Computed values

formula, system, method, mean Bader charge on the bonded Al neighbors before the kick [e], mean Bader charge on the bonded F neighbors before the kick [e]
surface obtained by adding 21.8 F atoms per nm² to bare Al(111), "recoil ejection of AlF from the surface, kick along the outward normal to the group AlF as a whole with ligands that it shared with its neighbours, which has 3 Al-Al, 5 Al-F and 1 F-Al bonds to the surface and whose Al lies 1.01 Å below the highest atom, 0.83 nm² cell at 0 K", r2SCAN, 2.34, -0.87